{"compound": "B2CS", "space_group": "I-42d", "method": "r2SCAN", "hole effective mass (harmonic mean over directions) [m₀]": 0.327}
{"compound": "Pb2InO3F", "space_group": "P4/nmm", "method": "PBEsol", "hole effective mass (harmonic mean over directions) [m₀]": 0.804}
{"compound": "CaMg2Sb2", "space_group": "P-3m1, trigonal", "system": "under biaxial strain of +3% in the (0001) plane", "method": "LDA", "hole effective mass (harmonic mean over directions) [m₀]": 0.191, "E_strained − E_unstrained [meV/atom]": 13.74, "direction-averaged in-plane stress σip (positive for tension) [GPa]": 2.805}
{"compound": "Ba2CdSb2", "space_group": "Cmc2_1, orthorhombic", "method": "r2SCAN", "hole effective mass (harmonic mean over directions) [m₀]": 0.280}
{"compound": "Cd2Sn2Te5Zn", "space_group": "R3m, rhombohedral", "method": "PBEsol", "hole effective mass (harmonic mean over directions) [m₀]": 0.396}
{"compound": "Li2N2Si", "space_group": "I4/mmm, tetragonal", "method": "LDA", "hole effective mass (harmonic mean over directions) [m₀]": 1.254}
{"compound": "AsBa4ITe2", "space_group": "I4/mmm, tetragonal", "method": "MS-PBEl", "hole effective mass (harmonic mean over directions) [m₀]": 0.603}
{"compound": "Pb5STe4", "space_group": "R3m, rhombohedral", "method": "vdW-DF-cx", "hole effective mass (harmonic mean over directions) [m₀]": 0.674}
{"compound": "O8Sr3TaV", "space_group": "R3m, rhombohedral", "method": "r2SCAN", "remark": "doubtful", "hole effective mass (harmonic mean over directions) [m₀]": 2.555}
{"compound": "half-Heusler RuTeZr", "method": "r2SCAN", "hole effective mass (harmonic mean over directions) [m₀]": 0.704}
{"compound": "AgK2LiSeTe", "space_group": "I2_12_12_1, orthorhombic", "method": "r2SCAN+D4", "remark": "doubtful", "hole effective mass (harmonic mean over directions) [m₀]": 0.539}
{"compound": "Al3As2BiGaSb", "space_group": "Cm, monoclinic", "method": "LAK", "hole effective mass (harmonic mean over directions) [m₀]": 0.150}
{"compound": "CsRb2KH4", "space_group": "P4/mmm", "method": "PBEsol", "hole effective mass (harmonic mean over directions) [m₀]": 0.692, "isotropic shear modulus μ (Hill approximation) [GPa]": 8.76, "aggregate Young's modulus Y (VRH) [GPa]": 21.17, "highest zone-center phonon frequency of the computed cell [cm^-1]": 630.6, "Poisson's ratio νH in the Hill approximation": 0.209, "longitudinal wave velocity of the polycrystalline aggregate [km/s]": 2.965}
{"compound": "BiF5ORb2", "space_group": "I4mm, tetragonal", "method": "r2SCAN", "remark": "doubtful: two programs disagree under PBEsol", "hole effective mass (harmonic mean over directions) [m₀]": 3.989}
{"compound": "Al2BGaSb4", "space_group": "Pmm2, orthorhombic", "method": "r2SCAN", "remark": "doubtful: the gap is so narrow that the bands may be inverted", "hole effective mass (harmonic mean over directions) [m₀]": 0.124}
{"compound": "AgCaCl6NaPb", "space_group": "R3, rhombohedral", "method": "LDA", "remark": "doubtful", "hole effective mass (harmonic mean over directions) [m₀]": 5.150}
{"compound": "AgAl3As2Te2", "space_group": "P-4m2, tetragonal", "method": "PBEsol+D3(BJ)", "remark": "doubtful", "hole effective mass (harmonic mean over directions) [m₀]": 0.582}
{"compound": "LiZrPtGa", "space_group": "F-43m", "method": "r2SCAN", "remark": "doubtful", "hole effective mass (harmonic mean over directions) [m₀]": 0.717}
{"compound": "B4P3N", "space_group": "Imm2", "method": "r2SCAN+rVV10", "hole effective mass (harmonic mean over directions) [m₀]": 0.338, "highest zone-center phonon frequency of the computed cell [cm^-1]": 1175}
{"compound": "AgAt2H4Li5", "space_group": "C222, orthorhombic", "method": "r2SCAN", "hole effective mass (harmonic mean over directions) [m₀]": 0.473}
{"compound": "AsAuKRb", "space_group": "Amm2, orthorhombic", "method": "r2SCAN", "remark": "doubtful", "hole effective mass (harmonic mean over directions) [m₀]": 1.612}
{"compound": "As2In3NaTe2", "space_group": "P-4m2, tetragonal", "method": "r2SCAN", "remark": "doubtful", "hole effective mass (harmonic mean over directions) [m₀]": 0.272}
{"compound": "IrKO2", "space_group": "P6_3/mmc, hexagonal", "method": "LDA", "hole effective mass (harmonic mean over directions) [m₀]": 2.378}
{"compound": "Ag2ScGaSe2Te2", "space_group": "C2", "method": "r2SCAN", "hole effective mass (harmonic mean over directions) [m₀]": 0.680}